Simulation summary

r²SCAN run on HfRu [Fd-3m] finished: theoretical band gap = 0.00 eV
HSE run on Sc2GeS [I41/amd] finished: average volume per atom = 19.4 Å³/atom